First-principles data

Q: What does the Bethe-Salpeter equation for an X-ray absorption spectrum (on r2SCAN's bands) give for phase III KNO₃?
A: The cross-section at the first peak of the N K edge by the Bethe-Salpeter equation is 7.25 Mb.

Task: estimate the the Bethe-Salpeter equation for an X-ray absorption spectrum (on r2SCAN's bands) result for ZnGa2GeN4 in I-42m.
Answer: cross-section at the first peak of the N K edge by the Bethe-Salpeter equation 3.18 Mb

Task: estimate the the Bethe-Salpeter equation for an X-ray absorption spectrum (on r2SCAN's bands) result for Na₆WN₄ in P4₂/nmc.
Answer: cross-section at the first peak of the N K edge by the Bethe-Salpeter equation 2.85 Mb

Task: estimate the the Bethe-Salpeter equation for an X-ray absorption spectrum (on r2SCAN's bands) result for Na₃WN₃ in Cc (remark: at one of N's 6 sites).
Answer: cross-section at the first peak of the N K edge by the Bethe-Salpeter equation 2.72 Mb

Q: What does the Bethe-Salpeter equation for an X-ray absorption spectrum (on r2SCAN's bands) give for Zn3WN4 in Pmn21?
A: The cross-section at the first peak of the N K edge by the Bethe-Salpeter equation is 1.92 Mb.

Task: estimate the the Bethe-Salpeter equation for an X-ray absorption spectrum (on r2SCAN's bands) result for Ca₄HfN₄ in P-1 (remark: at one of N's 4 sites).
Answer: cross-section at the first peak of the N K edge by the Bethe-Salpeter equation 1.96 Mb

Q: What does the Bethe-Salpeter equation for an X-ray absorption spectrum (on r2SCAN's bands) give for SrP₆N₁₂H₄ in Cmce (element: N) (remark: at one of N's 4 sites)?
A: The cross-section at the first peak of the N K edge by the Bethe-Salpeter equation is 2.59 Mb.